Simulation summary

r²SCAN gives CdPt2LuSb2 (space group P-4m2) a ΔH_f of -0.84 eV/atom. r²SCAN+rVV10 gives Zn4Te5 (space group C2) a ΔH_f of -0.41 eV/atom. r²SCAN+rVV10 gives LuHCl (space group R-3m) a ΔH_f of -1.62 eV/atom. r²SCAN+rVV10 gives Tl2Cu2ThTe4 (space group C2/m) a ΔH_f of -0.63 eV/atom. r²SCAN predicts that Sn4ThSb5 (space group R-3m) has a ΔH_f of -0.13 eV/atom. r²SCAN gives LiCuSb (space group P4/nmm) a ΔH_f of -0.34 eV/atom. r²SCAN+rVV10 gives GaTlS3 (space group Cmc21) a ΔH_f of -0.47 eV/atom. HSE predicts that LaGeSbO6 (space group P312) has a ΔH_f of -2.23 eV/atom. r²SCAN predicts that half-Heusler NiVSb has a ΔH_f of -0.22 eV/atom. r²SCAN gives GaIrScLi (space group F-43m) a ΔH_f of -0.71 eV/atom. r²SCAN gives NbTcSb (space group I4/mmm) a ΔH_f of -0.10 eV/atom. GGA-PBEsol predicts that Sc2TiPt3 (space group Immm) has a ΔH_f of -1.12 eV/atom. r²SCAN+rVV10 predicts that MgAgYCl6 (space group P312) has a ΔH_f of -2.07 eV/atom. r²SCAN gives Ba15Be4O12Te7 (space group R-3m) a ΔH_f of -2.56 eV/atom. r²SCAN predicts that MoNb3C4 (space group R-3m) has a ΔH_f of -0.44 eV/atom. r²SCAN+D4 gives HgBrF (space group Pmmn) a ΔH_f of -1.08 eV/atom. r²SCAN+rVV10 gives NdIrPt2Be2 (space group Cccm) a ΔH_f of -0.91 eV/atom. r²SCAN gives BaTaO2N (space group P31) a ΔH_f of -2.66 eV/atom. r²SCAN+rVV10 predicts that Cd3BaLiP3 (space group R3m) has a ΔH_f of -0.67 eV/atom. r²SCAN predicts that OsBaNaH7 (space group P1) has a ΔH_f of -0.45 eV/atom. r²SCAN gives Tl4GeO4 (space group I41/a) a ΔH_f of -1.11 eV/atom. r²SCAN predicts that Zn3PdMgPr (space group R3m) has a ΔH_f of -0.45 eV/atom. r²SCAN predicts that BiReNb4Ti2 (space group Pmmm) has a ΔH_f of -0.10 eV/atom. rev-vdW-DF2 gives YLiCSe (space group C2/m) a ΔH_f of -1.12 eV/atom. r²SCAN+rVV10 predicts that Be4PtIr2 (space group I4/mmm) has a ΔH_f of -0.66 eV/atom. r²SCAN+rVV10 predicts that AlCs2BS4 (space group C2) has a ΔH_f of -1.26 eV/atom. r²SCAN predicts that CaAs2O6 (space group P-31m) has a ΔH_f of -1.93 eV/atom. GGA-PBEsol gives TiAl2Si (space group I-4m2) a ΔH_f of -0.45 eV/atom. r²SCAN gives LaFeN2 (space group I-42d) a ΔH_f of -0.77 eV/atom. r²SCAN predicts that BiAlB2O6 (space group R-3) has a ΔH_f of -2.48 eV/atom. r²SCAN predicts that NiLi5N2 (space group Pmmm) has a ΔH_f of -0.40 eV/atom. GGA-PBEsol predicts that AlTc2Si2 (space group I4/mmm) has a ΔH_f of -0.64 eV/atom.